DFT results

Formula; System; Theory; Remark; Result
H-elimination step SiH2N(C(CH3)(NCH3))(CH3)(ad) → SiHN(C(CH3)(NCH3))(CH3)(ad) + H(ad) on the Co/Si termination of CoSi(100); -; rev-vdW-DF2; -; "silicon-hydrogen distance in the activated complex (bond being broken) 2.39 Å; modulus of the imaginary harmonic frequency of the transition structure on a rigid slab 251 cm⁻¹; q_ads(TS), net Bader charge -0.35 e; ZPE correction to the forward barrier -0.08 eV"
atomic F adlayer on Si-terminated Mo5Si3(110); 1.01 nm² cell; rev-vdW-DF2; "the surface itself rearranges; at best metastable in rev-vdW-DF2; may be far too high, as forms that rebuild the surface were set aside"; "work function at a coverage of 17.9 per nm² 6.80 eV; average net Bader charge on each adsorbate at 17.9 nm^-2 -0.80 e"